Computed values

Ac<sub>2</sub>Te<sub>2</sub>O<sub>7</sub>(100) (space group Fd-3m) / r2SCAN (remark: perhaps lowered by a distortion) / surface formation energy 0.32 J/m2
Sc5Os2O12 (space group C2/m) / r2SCAN / crystal density 6.15 g/cc / energy above the convex hull of competing phases 40 meV atom⁻¹ / cohesive energy 6.58 eV atom⁻¹
Rb<sub>2</sub>PdGeO<sub>4</sub> (space group P-1) / r2SCAN / crystal density 4.99 g/cc / energy above the convex hull of competing phases 99 meV atom⁻¹ / cohesive energy 4.05 eV atom⁻¹
Rb2Ta2WTeO12 (space group C2/m) / HSE06 / volume 15.2 Å³/atom
Ga<sub>2</sub>GeSe<sub>2</sub>Br<sub>2</sub> (space group R-3m) / r2SCAN+rVV10 / formation energy -0.61 eV atom⁻¹
CaCu5-type ThNi<sub>5</sub>, elements: metals / r2SCAN (remark: another defect is cheaper) / minimum site-exchange energy of two unlike atoms 6.45 eV
Ni<sub>13</sub>Pd<sub>5</sub>In<sub>6</sub>N<sub>4</sub> (nickel palladium indium nitride) (space group P4/mmm) / r2SCAN / compression modulus 182 GPa
Li4AgAlAs2Se (space group Cccm) / HSE06 / magnetic moment per atom 0.00 μB/atom
Ni7Ga (space group Fm-3m) / r2SCAN / crystal density 9.23 g/cc / energy above the convex hull of competing phases 17 meV atom⁻¹ / cohesive energy 4.55 eV atom⁻¹ / electronic DOS g(E<sub>F</sub>) 1.05 per eV per atom
AgAl<sub>5</sub>Se<sub>5</sub>S<sub>3</sub> (space group P-43m) / HSE06 / magnetic moment per atom 0.00 μB/atom
BeGaAlO<sub>4</sub> (beryllium gallium aluminum oxide) (space group Pnma), F interstitial / the study of a defect (r2SCAN, against HSE06's band edges) / defect formation energy at mid-gap under the most favorable growth conditions 4.32 eV / formation energy of interstitial F at mid-gap, referenced to elemental F 1.41 eV
BaTaNiSe3 (space group Cmcm) / r2SCAN+rVV10 / crystal density 7.74 g/cc / energy above the convex hull of competing phases 167 meV atom⁻¹ / cohesive energy 5.05 eV atom⁻¹ / electronic DOS g(E<sub>F</sub>) 0.18 per eV per atom
S<sub>6</sub>O<sub>17</sub> (space group P1) / G0W0 with the Bethe-Salpeter equation (from r2SCAN) / calculated G0W0+BSE optical gap 4.32 eV / lowest zero-momentum exciton energy E<sub>X</sub> (G0W0/BSE) 4.32 eV / calculated E<sub>b</sub> of the optical-gap exciton 2.12 eV
Ta<sub>19</sub>Nb<sub>4</sub>Pb<sub>2</sub> intermetallic (space group P4/mmm) / r2SCAN / energy above the convex hull of competing phases 35 meV atom⁻¹ / electronic DOS g(E<sub>F</sub>) 1.18 per eV per atom
TlBi4V5W4O32 (space group P1), (001) surface / r2SCAN+rVV10 (remark: from the mean of two unlike faces) / ionization potential (semilocal DFT) 9.21 eV / χ (semilocal DFT) 7.95 eV
SnP2O7 (space group P63/m), (21-30) surface / r2SCAN+rVV10 / ionization potential (semilocal DFT) 10.38 eV / χ (semilocal DFT) 5.22 eV
YScSe<sub>2</sub> (yttrium scandium selenide) (space group R3m) / r2SCAN / volume 22.3 Å³/atom
Na<sub>3</sub>Mg<sub>2</sub>TaO<sub>6</sub> (sodium magnesium tantalum oxide) (space group C2/m) / r2SCAN / self-trapping energy for holes 0.76 eV / depth of the hole polaron level 2.26 eV
beta-disilver telluride (space group P2<sub>1</sub>/c) / HSE06 / calculated direct band gap 0.16 eV
Ni3Pd (space group Pmma) / r2SCAN / compression modulus 200 GPa
Ir<sub>24</sub>Zn<sub>13</sub>Si<sub>11</sub> (iridium zinc silicide) (space group P-3m1) / r2SCAN / shear modulus 91 GPa / tensile modulus 244 GPa
Hf<sub>3</sub>AlN (hafnium aluminum nitride) (space group Cmcm) / r2SCAN / formation energy -1.05 eV atom⁻¹
B19 MoIr / r2SCAN / crystal density 16.24 g/cc / energy above the convex hull of competing phases -70 meV atom⁻¹ / cohesive energy 6.70 eV atom⁻¹ / electronic DOS g(E<sub>F</sub>) 0.65 per eV per atom
Mg<sub>7</sub>MnGa<sub>8</sub>Al<sub>8</sub>O<sub>32</sub> (space group C2) / HSE06 / calculated band gap 3.00 eV